Task: estimate the DFT (LDA) result for substitutional C on the N site (site 2 of 2) in β-silicon nitride (1-in-16 replacement).
Answer: net spin moment of the cell 1 μB and largest spin moment on one atom 0.704 μB

Task: estimate the DFT-PBE result for a neutral missing N atom (site 7 of 8) in SnGe₅N₈ (Pm, no. 6) (28-atom simulation cell) (remark: doubtful).
Answer: net spin moment of the cell 0.333 μB and largest spin moment on one atom 0.105 μB

Task: estimate the AM05 result for substitutional C on the N site (3-fold site) in magnesium silicon nitride (P3m1, no. 156) (1-in-18 replacement) (remark: doubtful: the moment doesn't fit the electron count, so bands are partly filled on this k-mesh).
Answer: net spin moment of the cell 0.776 μB and largest spin moment on one atom 0.079 μB

Task: estimate the DFT-PBE result for substitutional Pb on the Al site (site 2 of 2) in Al₃ScN₄ (Pmm2, no. 25) (1-in-12 replacement).
Answer: net spin moment of the cell 0.924 μB and largest spin moment on one atom 0.161 μB